## the gas-phase dissociative ionization e⁻ + AlF(NH2)2 → Al(NH2)2 + F⁺ + 2 e⁻
PBE0-D3(BJ)//ωB97X-D3(BJ) results
remark: not checked against measurements
thermodynamic energy threshold E_thr at 0 K: 24.04 eV

## the gas-phase reaction Zn(NMe2)(OiPr) → Zn(NMe2) + OiPr
a collision-limit estimate on r2SCAN-D4//PBE0-D3(BJ) results
remark: not checked against measurements
log10 of the upper limit to the high-pressure-limit rate constant (s⁻¹) at 200 °C: -18.7
log10 of the upper limit to the high-pressure-limit rate constant (s⁻¹) at 300 °C: -12.0
log10 of the upper limit to the high-pressure-limit rate constant (s⁻¹) at 400 °C: -7.3

## the reaction HF* → F* + H* on Si-terminated C49-TiSi2(021) (axes a < c < b)
harmonic transition-state theory on optB88-vdW//rev-vdW-DF2 results
remark: the same calculation in rev-vdW-DF2 missed its lab check on barriers
log₁₀ of the forward rate constant kf (s⁻¹) at 200 °C: 12.3
log₁₀ of the forward rate constant kf (s⁻¹) at 300 °C: 12.2
log₁₀ of the forward rate constant kf (s⁻¹) at 400 °C: 12.0
log10 of the backward rate constant in site⁻¹ s⁻¹ at 300 °C and unit coverages: -0.1
log10 of the reaction probability per gas-surface collision at 300 °C: -0.2

## Cl2 on clean monoclinic ZrO2(-111), coverage 0.75 per nm², reacted: split into Cl (on O) and Cl (on Zr), 1 Cl-Cl bond opened
r2SCAN+rVV10 results
remark: not checked against measurements; other products may be lower
E_ads for reactive adsorption from the gas phase (negative if exothermic): -1.52 eV

## *SiH3SiH2 → *SiH3 + *SiH2 on the Si-terminated (111) facet of CoSi2
harmonic transition-state theory on RPBE//rev-vdW-DF2 results
remark: no saddle was found on the path
log10 of the backward rate constant in site⁻¹ s⁻¹ at 300 °C and unit coverages: 8.7

## an isolated pair of neutral In atoms, lowest electronic state found, spin-unrestricted
scalar-relativistic r2SCAN results
S² expectation value at an internuclear distance of 0.35 Å: 2.02
S² expectation value at an internuclear distance of 0.4 Å: 2.02
S² expectation value at an internuclear distance of 0.45 Å: 2.02
S² expectation value at an internuclear distance of 0.5 Å: 1.00
S² expectation value at an internuclear distance of 0.6 Å: 0.00
S² expectation value at an internuclear distance of 0.7 Å: 0.00

## Si(100)-(2×1) with H-Si-Si-H surface dimers (one H per dimer atom), reaction Si-H* + Hf(MeCp)2Me(OMe) → Si-Me* + HfH(MeCp)2(OMe) (Hf(MeCp)2Me(OMe) = methoxo(methyl)bis(methylcyclopentadienyl)hafnium), in-plane cell area 1.18 nm², pressure of the gas 10 Pa
transition-state theory on ωB97M-V//r2SCAN+rVV10 results
remark: r2SCAN+rVV10 missed its lab check on sticking probabilities; with estimated vibrations
log10 of the site-normalized net reaction rate in s⁻¹ at 150 °C, with competing channels neglected: -11.2
log10 of the site-normalized net reaction rate in s⁻¹ at 250 °C, with competing channels neglected: -9.6
log10 of the site-normalized net reaction rate in s⁻¹ at 350 °C, with competing channels neglected: -8.5
log10 of the site-normalized net reaction rate in s⁻¹ at 450 °C, with competing channels neglected: -7.7

## amorphous In-Zn oxide (In:Zn = 1:5), O atom (bonded to 4 Zn; 3.06 Å from the defect) at interstitial H (charge -1; as a hydroxyl; nearest metals Zn at 2.4 Å, Zn at 2.5 Å, Zn at 2.5 Å, Zn at 2.6 Å and Zn at 2.7 Å)
r2SCAN meta-GGA results
remark: such values missed their lab check; a learned potential made the glass; metals trap two of the electrons, and in HSE06 such forms are almost never as stable as charge +1; includes a lasting rearrangement of the glass
electric quadrupole coupling constant C_Q of the O-17 nucleus: 1.01 MHz
quadrupole asymmetry parameter η: 0.82

## WN (Pm-3m), Ag on N's site
RPBE on r2SCAN geometries results
remark: not checked against measurements
dissolution energy of Ag with bulk Ag and N2 as reference states: 4.89 eV

## α-Al2O3 (R-3c), vanadium (V, which isn't a vacancy) on Al's site, charge +2, atom: O with 1 V at 1.77 Å and 3 Al at 1.93 to 2.13 Å, 1.8 Å from the defect
PBEsol ΔSCF on r2SCAN geometries results
remark: such values missed their lab check
ΔEB(O 1s) relative to the perfect crystal: 1.22 eV

## Co at the coincidence interface of Cu(111) with Si-terminated 3C-SiC(111), substituting on the most compressed Cu site, one solute atom per 0.72 nm², matched at 13:9 surface cells, rotated by 13.9°, SiC strained by -1.4% and -1.4%
r2SCAN meta-GGA results
remark: not checked against measurements; an idealized interface, with no sites tried inside the SiC
segregation energy ΔE_seg from a bulk Cu substitutional site (negative if bound): 0.02 eV

## a-InGaZnO4 at a low density of 5.24 g/cm³, O atom (bonded to 2 In and 2 Zn; 2.84 Å from the defect) at interstitial H (charge -1; as H on metal; nearest metals In at 1.8 Å, In at 1.9 Å, Zn at 2.8 Å, Zn at 3.0 Å and Zn at 3.3 Å)
HSE06 on r2SCAN geometries results
remark: such values missed their lab check; a learned potential made the glass; usually not the lowest form at this charge; includes a lasting rearrangement of the glass
electric quadrupole coupling constant C_Q of the O-17 nucleus: 2.53 MHz